Computed values

When FeCe2BaS5 (I4/mcm, #140) is calculated with r²SCAN, the valence-band separation E_v1 − E_v2 within the VBM spin channel is 0.00 eV and the separation of the valence-band edges of the two spin channels is 0.11 eV.
We ran r²SCAN on monoclinic NbYbO4 and found that its ratio of bulk to shear moduli (K/G) is 2.42, its P-wave velocity V_P is 5.64 km s⁻¹, its transverse acoustic velocity is 2.91 km s⁻¹, its Debye sound velocity v_D is 3.26 km s⁻¹, its θ_D is 425 K and its minimum lattice contribution to the thermal conductivity is 1.2 W/m-K.
When TaMnO3F (P-1, #2) is calculated with r²SCAN+U, the ΔE_f is -2.95 eV per atom.
When Al2Ir2Ca (P4/mbm, #127) is calculated with r²SCAN, the spectral reflectance R(λ) at 450 nm is 40 %, the spectral reflectance R(λ) at 550 nm is 42 %, the spectral reflectance R(λ) at 633 nm is 50 % and the spectral reflectance R(λ) at 650 nm is 51 %.
We ran r²SCAN+rVV10 on BaMnSe2 (P21/c) and found that its total magnetic moment per atom is 0.00 μB/atom.
We ran r²SCAN on MgCu5Ge2 (P4/mmm) and found that its Cu 3d orbital occupancy per atom is 9.8, its copper 3d band centre (filled states only, Fermi level at zero) is -3.64 eV, its Ge 4s orbital occupancy per atom is 1.6, its germanium 4s band centre (filled states only, Fermi level at zero) is -9.32 eV, its Ge 4p orbital occupancy per atom is 3.7 and its germanium 4p band centre (filled states only, Fermi level at zero) is -4.18 eV.
We ran r²SCAN on PtYCa2 (P4mm, #99) and found that its hyperbolic bandwidth is 0.00 eV and its mean imaginary dielectric constant ε₂ due to interband transitions at wavelengths of 800 to 2500 nm is 29.
We ran HSE06 on C4H9Br2NO2 (P212121, #19) and found that its calculated minimum direct energy gap is 5.66 eV, its calculated band gap with SOC is 5.52 eV and its calculated min. direct gap (incl. SOC) is 5.52 eV.
When CeNa3Br6 (C2, #5) is calculated with r²SCAN+U shifted to the HSE06 gap, the direct-transition absorption onset at α = 1 × 10⁴ cm⁻¹ is 6.22 eV, the calculated E_onset − E_g is 1.37 eV, the direct-transition absorption onset at α = 10 × 10⁴ cm⁻¹ is 7.24 eV, the direct absorption coefficient at 589 nm is 0.00 per μm and the photovoltaic efficiency limit of a 0.5 μm film from direct optical transitions is 0.0 %.
When Co4YSb2 (P42/mnm, #136) is calculated with r²SCAN, the mean Bader charge on yttrium atoms is 1.67 e, the mean Bader charge on cobalt atoms is -0.04 e and the mean Bader charge on antimony atoms is -0.76 e.
We ran r²SCAN+U on V3P4O16 (P21/c, #14) and found that its volume is 12.5 Å^3/atom.
When Tl4Rb3Cl8 (C2/m, #12) is calculated with HSE06, the calculated minimum direct energy gap is 1.02 eV and the calculated band gap with SOC is 0.95 eV.
We ran r²SCAN on RhFeMg4La2 (Amm2, #38) and found that its EFG V_zz (Fe) is 8.58 ×10²¹ V/m², its η_Q(Fe) is 0.71, its EFG V_zz (Rh) is 13.7 ×10²¹ V/m² and its η_Q(Rh) is 0.34.
When AgCeBaS3 (Cmcm, #63) is calculated with r²SCAN+rVV10, the volume is 25.4 Å^3/atom.
We ran r²SCAN on SnTi4O10 (P-1, #2) and found that its bulk modulus K is 196 GPa.
When Al8Sr14As3 (R-3, #148) is calculated with r²SCAN, the shortest Al–Al bond length is 2.66 Å, the shortest Sr–As distance is 3.21 Å and the shortest Sr–Al distance is 3.31 Å.
We ran r²SCAN+rVV10 on Cd2Sb3Br (C2/c) and found that its shortest Cd–Br distance is 2.77 Å and its shortest Cd–Sb distance is 2.78 Å.
When CeS2Br2 (C2/m) is calculated with r²SCAN+rVV10, the m_e* (DOS) is 29 m₀, the effective DOS N_c (T = 300 K) is 4e+21 per cm³, the energy separation to the next conduction band is 0.07 eV, the hole eff. mass is 5.6 m₀, the in-plane m_h* is 9.8 m₀ and the DOS effective mass m*_DOS (holes) is 9.9 m₀.
We ran r²SCAN on Zn23Sc6Si (Fm-3m, #225) and found that its L* is 79, its colour parameter a* is 4, its colour coordinate b* is 3 and its CIE 1976 a,b chroma is 5.
We ran r²SCAN on Hf3SiN (Cmcm) and found that its elastic shear modulus is 111 GPa, its E is 277 GPa, its Poisson's ratio (μ) is 0.25, its mass per unit volume is 12.1 g/cc, its bulk modulus B is 185 GPa and its universal anisotropy index A^U is 0.48.
We ran r²SCAN+U+rVV10 on MnGa2Br4Cl4 (C2/m) and found that its antiferromagnetic ordering temperature is 1.7 K, its mean-field transition temperature T_MF is 2.4 K, its θ_CW is -2.4 K, its bandwidth of the spin-wave dispersion is 0.24 meV, its maximum spin wave speed c_max is 0.18 km s⁻¹ and its slowest magnon speed is 0.11 km s⁻¹.
When NaBi3O4Br2 (Amm2) is calculated with HSE06, the calculated minimum direct energy gap is 3.83 eV, the calculated band gap with SOC is 2.73 eV and the calculated min. direct gap (incl. SOC) is 3.35 eV.
We ran r²SCAN+rVV10 on Hg2CrTa2Se6 (C2/m) and found that its free-carrier plasma frequency is 1.99 eV, its rms electron group velocity at E_F is 4.22 ×10⁵ m/s, its resistivity–mean free path product (ρλ) is 54.6 ×10⁻¹⁶ Ω m², its lowest plasma frequency ω_p is 0.64 eV, its largest principal value of ω_p is 2.41 eV and its electrical resistivity times electron mean free path (ρ·λ) for transport along the best axis is 37.9 ×10⁻¹⁶ Ω m².
When Ga4ZnLa (P6/mmm, #191) is calculated with r²SCAN, the mean Bader basin volume V_Bader of La is 23.2 Å³, the mean Bader basin volume V_Bader of Zn is 15.8 Å³ and the mean Bader basin volume V_Bader of Ga is 19.7 Å³.